Computed values

## bare Mo(110) versus amorphous Si3N4 with 4.3 NH2 and 4.3 NH per nm², initial uptake of Mo(CO)6 after the inhibitor trimethoxy(phenyl)silane (100 Pa; a layer with a one-molecule gap in each cell wherever it stays), gas-phase precursor at a pressure of 10 Pa
transition-state theory on r2SCAN+rVV10 (no better than guessing on published processes) results
remark: this method missed its lab check on sticking probabilities; first steps on ideal surfaces, not a film's selectivity; one patch of a glass that a learned potential made; the slab has a lower form; this approach missed its lab check on selectivity; uptake on Mo(110) may be too high
log10 of the Mo(110)/Si3N4 uptake rate ratio at 150 °C: 11.8
log10 of the Mo(110)/Si3N4 uptake rate ratio at 250 °C: 10.3
log10 of the Mo(110)/Si3N4 uptake rate ratio at 350 °C: 9.3